Computed values

Crystal, Symmetry, Theory, Remark, Mixing energy relative to Nb2IrCo3 and Nb2RuCo3 in the R-3m structure [meV per atom]
Nb-Ru-Ir-Co compound Nb8Ru3IrCo12, R-3m, SevenNet-l3i5 (machine-learned potential), doubtful: the cell and its end members may not have kept one structure, -0.216